Computed values

Task: estimate the r²SCAN result for an O atom (bonded to 2 In and 1 Zn; to 2 In and 1 Ga without the defect; 2.59 Å from the defect) at an O vacancy holding one H (charge -1; as H on metal; the missing O was bonded to 2 In and 1 Ga; nearest metals Zn at 1.7 Å, In at 2.0 Å, In at 2.5 Å, Zn at 3.0 Å and Ga at 3.5 Å) in amorphous InGaZnO4 quenched at 270 K/ps (remark: such values missed their lab check; a learned potential made the glass; it may ionize in a larger cell; metals trap two of the electrons, and in HSE06 such forms are almost never as stable as charge +1; the sign means little, as η is near 1).
Answer: quadrupole coupling C_Q of ¹⁷O -2.26 MHz and field-gradient asymmetry η 0.93